DFT results

- amorphous In-Ga-Zn oxide (In:Ga:Zn = 2:3:1), O atom (bonded to 1 In and 2 Ga; 2.34 Å from the defect) at an O vacancy holding one H (charge -1; as H on metal; the missing O was bonded to 2 In and 2 Ga; nearest metals In at 1.6 Å, In at 2.1 Å, Ga at 2.2 Å, Ga at 2.3 Å and Zn at 3.4 Å): DFT-r2SCAN (remark: such values missed their lab check; a learned potential made the glass; metals trap two of the electrons, and in HSE06 such forms are almost never as stable as charge +1) quadrupole coupling C_Q of ¹⁷O 4.92 MHz, field-gradient asymmetry η 0.47
- single Si vacancy in the near-interface region of Al2O3 on (001)-oriented Si, 3.0 Å into the Si from interface 2, the lower (001) face of Si against Al2O3, at a site bonded to 4 Si: DFT-HSE06 (remark: one site in one model; one charge is only metastable; includes a wider rearrangement of the stack; not converged with the cell's size; this method missed its lab check; includes rebonding) vertical level above valence band of Si (charge -3 to -2) 1.13 eV, relaxation energy after the vertical transition (charge -3 to -2) 0.21 eV, mass-weighted displacement ΔQ between the charge states (-2/-3) 6.6 amu^½ Å
- protonolysis reaction Ti(CH3)Cl3(g) + N2H4(g) → Ti(NH2NH)(CH3)Cl2(g) + HCl(g): transition-state theory with Eckart tunneling on PW6B95-D3(BJ)//ωB97X-D3(BJ) (remark: the same calculation in ωB97M-V missed its lab check on rates) log10 of the rate constant in cm³ molecule⁻¹ s⁻¹ (100 °C, high-pressure limit) -16.1, log10 of the rate constant in cm³ molecule⁻¹ s⁻¹ (200 °C, high-pressure limit) -15.8, log10 of the rate constant in cm³ molecule⁻¹ s⁻¹ (300 °C, high-pressure limit) -15.5, log10 of the rate constant in cm³ molecule⁻¹ s⁻¹ (400 °C, high-pressure limit) -15.3
- a-InGaZnO (In:Ga:Zn = 1:1:2), 11 O atoms (those within 4 Å of the defect) at an O vacancy (charge +2; the missing O was bonded to 4 Zn; nearest metals Zn at 1.9 Å, Zn at 2.2 Å, Zn at 2.4 Å, Zn at 2.7 Å and Zn at 2.9 Å): DFT-r2SCAN (remark: not checked against measurements; a learned potential made the glass; without the cell's charged background, about 0.2 eV higher per unit of positive charge) mean initial-state O 1s binding-energy shift (relative to the same atoms without the defect) 0.20 eV
- amorphous GaZnO_x (Ga/Zn = 1/5), Zn atom (bonded to 4 O; 3.28 Å from the defect) at an O vacancy with one H 2.3 Å away (charge -1; as H on metal; the missing O was bonded to 2 Ga and 1 Zn; the metals nearest to the vacant site are Ga at 1.6 Å, Ga at 1.8 Å, Zn at 2.5 Å, Zn at 2.9 Å and Zn at 3.3 Å): DFT-r2SCAN (remark: not checked against measurements; a learned potential made the glass; metals trap two of the electrons, and in HSE06 such forms are almost never as stable as charge +1; without the cell's charged background, about 0.2 eV higher per unit of positive charge; with the core hole its sign may differ) initial-state Zn 1s binding-energy shift (relative to its element's mean in the defect-free film) -0.31 eV, initial-state Zn 1s binding-energy shift (relative to the same atom without the defect) -0.05 eV
- HI on Rh(111) at an initial Cp coverage of 1.9 nm⁻², supercell area of 1.57 nm²: RPBE//rev-vdW-DF2 (remark: the same calculation in rev-vdW-DF2 missed its lab check on clean surfaces) adsorption energy (negative if bound) 0.14 eV
- bare (0001)-oriented cobalt surface, surface Co atom (bonded to 9 Co, and to F of the adsorbate; 0.1 Å above the adsorbate-free surface's top heavy atom; one of 3 alike) beside adsorbed atomic F, surface coverage 1.19 nm⁻²: r2SCAN ΔSCF on r2SCAN+rVV10 geometries (remark: its lab check passed, but had no case like this; about the mean of a spin-split line) core-level Co 2p3/2 binding-energy shift (relative to the substrate's own line) -0.11 eV, initial-state part of the Co 2p3/2 shift (relative to the substrate's own line) -0.15 eV, final-state (screening) part of the Co 2p3/2 shift (relative to the substrate's own line) 0.04 eV
- V_O plus 2 N replacing 2 neighboring O, near the a-HfO2/a-In2O3 heterointerface, 2.0 Å into the a-HfO2 from interface 1: DFT-HSE06 (remark: one site in one model; this method missed its lab check) isotropic N-14 hyperfine coupling of the atom with the most spin (charge state +5) 14.7 MHz
- a-InGaZnO (In:Ga:Zn = 1:2:1), O atom (bonded to 1 In, 1 Ga and 1 Zn; 2.76 Å from the defect) at an O vacancy with two H 2.2 and 4.7 Å away (charge +2; as one H on metal and a hydroxyl; the missing O was bonded to 2 In, 1 Ga and 1 Zn; the metals nearest to the vacant site are Zn at 2.0 Å, Ga at 2.1 Å, In at 2.5 Å, In at 2.9 Å and Ga at 3.2 Å): DFT-r2SCAN (remark: not checked against measurements; a learned potential made the glass; without the cell's charged background, about 0.2 eV higher per unit of positive charge; with the core hole its sign may differ) initial-state O 1s binding-energy shift (relative to its element's mean in the defect-free film) -0.56 eV, initial-state O 1s binding-energy shift (relative to the same atom without the defect) -0.17 eV
- hydroxylated α-Al2O3(0001) with a bridging OH density of 15.3 nm⁻², band of the C-C stretch of CH3 bonded to C (mixed with the rock of CH3 bonded to C; one mode per cell) at the reacting site after the step O-H* + Ru(EtCp)2 → O-Ru(EtCp)* + EtCpH, 1.4 nm² surface cell: r2SCAN+rVV10 (remark: the product may have lower forms) mean length of the stretching bonds 1.524 Å, Cartesian force constant between the bond's two atoms (along the bond) 18.4 eV/Å², share of the named motion in the band 38 %
- amorphous InGaO_x (In/Ga = 1/5), Ga atom (bonded to 4 O; to 5 O without the defect; 2.59 Å from the defect) at an O vacancy with two H 4.2 and 7.2 Å away (charge +2; as one H on metal and a hydroxyl; the missing O was bonded to 3 Ga; the metals nearest to the vacant site are Ga at 1.9 Å, Ga at 2.2 Å, Ga at 2.3 Å, Ga at 3.0 Å and Ga at 3.0 Å): LAK on r2SCAN geometries (remark: such values missed their lab check; a learned potential made the glass) quadrupole coupling C_Q of ⁷¹Ga 20.1 MHz
- isolated Ti adatom on strained Ta(110) (in-plane εxx = εyy = −3%): RPBE (remark: not checked against measurements; functionals disagree on its spin) hopping diffusion barrier in the easiest direction 0.176 eV
- HfF4(-111), reaction HfH3* + F* → Hf vacancy + HfH3F(g) at a top Hf atom (originally bonded to 6 F), 1.78 nm² cell: r2SCAN+rVV10 (remark: not checked against measurements) desorption energy of the etch product 3.60 eV
- quartz-type GeO2, oxygen-site vacancy paired with a hafnium-on-germanium substitution, charge +1, spin 1/2, about C1 symmetry, nucleus: Hf with 5 O at 1.88 to 2.40 Å, part of the defect, 4.49 Å from the atom with the most spin: DFT-HSE06 (remark: this charge is never the stable one) net spin on the atom (in its Voronoi cell) 0.000 electrons
- the reaction RuO4* → RuO3* + O* on Ru/Si-terminated CsCl-type RuSi(110) precovered with 16.5 Ru per nm², 0.97 nm² cell: r2SCAN+rVV10//rev-vdW-DF2 (remark: the same calculation in rev-vdW-DF2 missed its lab check on clean surfaces' barriers; the surface itself rearranges; may include the slab's own magnetism; it may split as it lands; the program warned about an electronic state) activation barrier from the adsorbed reactant 0.18 eV
- amorphous InZnO_x (In/Zn = 1/2), O atom (bonded to 2 In and 2 Zn; 3.47 Å from the defect) at an O vacancy (charge +2; the missing O was bonded to 2 In and 2 Zn; nearest metals Zn at 2.2 Å, In at 2.5 Å, Zn at 2.6 Å, In at 2.6 Å and Zn at 3.3 Å): HSE06 on r2SCAN geometries (remark: such values missed their lab check; a learned potential made the glass) quadrupole coupling C_Q of ¹⁷O 2.18 MHz
- an extra Ge atom in amorphous Ni55W45, relaxed from the largest voids, mean over sites: DFT-r2SCAN (remark: this method missed its lab check; a learned potential made the glass; other atoms move most in some hops; some hops end in hardly any well; single hops understate the barrier to diffusion) barrier of the easiest single hop 1.75 eV
- Pt2Al3 [P-3m1], substrate-free layer, 0.85 nm thick, parallel to the (01-12) plane, thickness of 12 atomic planes: DFT-r2SCAN (remark: not checked against measurements) excess energy over the bulk crystal (0 K) 0.393 eV/atom, excess energy per nominal surface area (0 K) 1.67 J/m²
- 4H-SiC, carbon-site vacancy paired with a nitrogen-on-carbon substitution, first defect on the hexagonal (h) and second on the cubic (k) C site, net magnetic moment 1 μB when the charge is 0 and 0 μB when it is -1: DD-r2SCAN (remark: such values missed their lab check) emission width at 0 K (electron capture at charge 0) 0.42 eV, emission width at 0 K (hole capture at charge -1) 0.39 eV
- Si–H oxidation in Si(SiH3)3–H (Si model cluster) by HO2⁻(aq), multistep oxidation pathway, [etchant] = 1 M, without additional explicit water: r2SCAN-D4/SMD//B3LYP-D4 (remark: this method missed its lab check; no saddle was found, so a constrained structure stands in for it; in ωB97M-V/SMD it lies below a neighboring minimum, so is no barrier from that side; with so few waters the separated reactants lie too high, so the etchant seems too reactive) Gibbs energy of the first transition state relative to the separated reactants (Si-O forms, 25 °C) 17.9 kJ/mol
- Zr adatom on free-standing monolayer h-BN: r2SCAN+rVV10 (remark: the conduction band edge is a weakly bound state; such values missed their lab check) transition level below conduction band (+2/+1) 6.84 eV, transition level below conduction band (+1/0) 3.28 eV
- rhombohedral YOF, selenium-on-oxygen substitution: r2SCAN with HSE06 band edges (remark: an unsure finite-size correction; the host's gap may be too narrow) transition level above valence band (+6/+4) 1.46 eV, transition level below conduction band (+6/+4) 5.18 eV, transition level above valence band (+4/+2) 1.65 eV, transition level below conduction band (+4/+2) 4.99 eV
- AlN, silicon-on-aluminum substitution paired with an oxygen-on-nitrogen substitution, charge -1, spin 1/2, about Cs symmetry, nucleus: Al with 1 O at 1.82 Å and 3 N at 1.90 to 1.98 Å, 2.87 Å from the atom with the most spin, mean of 2 alike: PBEsol on HSE06 geometries quadrupole coupling eQVzz/h of ²⁷Al -3.71 MHz, net spin on the atom (in its Voronoi cell) 0.111 electrons
- threefold-coordinated N with a dangling bond (bonded to two Si and one Ga) near Si3N4/Al0.25Ga0.75N interfaces on polar Al0.25Ga0.75N faces, 1.4 Å into the amorphous Si3N4 from interface 1, the metal face, (0001), of Al0.25Ga0.75N against Si3N4, total charge 0, reaction: N-H + H′2 → N-H′ + HH′: r2SCAN+rVV10 (remark: one path at one site in one model; not checked against measurements) reaction energy (final less initial state) 0.00 eV
- gaseous BCl2(hmds)⁻, doublet, anion of: (bis(trimethylsilyl)amino)dichloroborane: ωB97X-D3(BJ) (remark: the ion is at best metastable) shortest B-Cl distance (center to ligand) 1.868 Å, longest B-Cl distance (center to ligand) 1.883 Å, B-N distance 1.495 Å, Cl-B-Cl angle 111 degrees, smallest Cl-B-N angle 115 degrees, largest Cl-B-N angle 116 degrees
- gas-phase reaction Zr(N(CH3)2)4 + Si(NH2)4 → Zr(N(CH3)2)3(NH2) + Si(NH2)3(N(CH3)2), second reactant: a molecular model of an amino group; surface modeled: silicon nitride: ωB97X-D3(BJ) reaction entropy at 298 K and 1 bar 27.3 J/(mol K), zero-point contribution to the reaction enthalpy -0.8 kJ/mol
- A-La2O3, hydrogen interstitial paired with an aluminum-on-lanthanum substitution, charge 0, spin 1/2, about C1 symmetry, nucleus: Al with 4 O at 1.79 to 1.80 Å, part of the defect, 4.08 Å from the atom with the most spin: PBEsol on HSE06 geometries (remark: this charge is never the stable one; the cell is far too small for this state) quadrupole coupling eQVzz/h of ²⁷Al 6.82 MHz, net spin on the atom (in its Voronoi cell) 0.004 electrons
- interstitial O near the interface of amorphous Al2O3 on amorphous InGa3Zn2O8, 1.9 Å into the amorphous InGa3Zn2O8 from interface 1, bonded to 2 Ga + 1 Zn at charge +1, bonded to 1 Ga + 1 In + 1 Zn at charge -2: DFT-HSE06 (remark: one site in one model; the defect moves or rebonds away from this site; its depth differs with its charge; this method missed its lab check) effective correlation energy U (charge 0) 0.93 eV
- amorphous InZnO_x (In/Zn = 2/1), O atom (bonded to 3 In and 1 Zn; 3.74 Å from the defect) at an O vacancy (charge 0; the missing O was bonded to 4 In; nearest metals In at 1.7 Å, In at 2.4 Å, In at 2.5 Å, In at 2.8 Å and Zn at 3.7 Å): LAK on r2SCAN geometries (remark: such values missed their lab check; a learned potential made the glass; includes a lasting rearrangement of the glass) quadrupole coupling C_Q of ¹⁷O -2.05 MHz
- O-vacancy defect near the Hf0.5Zr0.5O2(100) (orthorhombic)/Al2O3 (amorphous) interface, 1.3 Å into the amorphous Al2O3 from interface 1, total charge +1, reaction: H in the O vacancy → the vacancy + H on a nearby anion: DFT-r2SCAN (remark: one path at one site in one model; the end is hardly a minimum; not checked against measurements) reverse barrier 0.03 eV, reaction energy (final less initial state) 2.33 eV
- AlSb [F-43m], recoiling Al atom, bonded to 4 Sb, 144-atom cell at 0 K, kicked along [0.34 0.92 -1], 49° from pointing at a bonded neighbour, on a line that passes 1.1 Å from the Al atom 4.2 Å ahead, one trajectory after a recoil of 7.57 eV: DFT-r2SCAN (remark: not checked against measurements) energy stored in the relaxed damage 4.64 eV
- amorphous Hf2Si2O5N2, reaction Si-O + H2 → Si-H + H-O of one molecule with one Si-O bond, at one 1.59 Å bond picked as typical, with the attacked Si bonded to 2 O and 2 N, and the leaving O to 1 Si and 1 Hf at an angle of 171° to the bond: PBE0-D3(BJ) on r2SCAN+rVV10 geometries (remark: barely checked against measurements; a learned potential made the glass; other bonds change too; probably about 0.2 eV too low, to judge by coupled cluster on molecules; the search is unsure in glasses with a metal; the attacked bond doesn't fully break) transition-state energy (relative to the free gas and the empty glass) 2.30 eV, activation barrier (from the molecule's lowest state beside the bond) 2.61 eV